Simulation summary

| crystal | system | method | remark | result |
|---|---|---|---|---|
| SiF2CH3 on Mo(110) | - | rev-vdW-DF2 | - | net Bader charge of the adsorbate -0.48 e; adsorption-induced work function change at a coverage of one adsorbate per 1.12 nm² -0.23 eV; highest-frequency harmonic mode of the adsorbate 3035 1/cm |
| SF6/β-Si3N4(0001) with 6.0 OH and 6.0 NH per nm² | undissociated, 0.67 molecules/nm² | r2SCAN+rVV10 | the surface is metastable, as it has a lower form | net Bader charge of the adsorbate -0.02 e; adsorbate-induced shift of the vacuum level -0.11 eV |
| atomic H adsorbed on Rh(111) precovered with 4.0 CH3C per nm² | 1.01 nm² cell | rev-vdW-DF2 | - | net Bader charge of the adsorbate -0.17 e; change in work function due to adsorption 0.02 eV; highest-frequency harmonic mode of the adsorbate 1120 1/cm |
| Mo(HBr)N/β-Mo2N(001) (mixed Mo/N termination) | - | rev-vdW-DF2 | - | net Bader charge of the adsorbate -0.50 e; adsorption-induced work function change at a coverage of one adsorbate per 1.08 nm² -0.50 eV; highest-frequency harmonic mode of the adsorbate 2045 1/cm |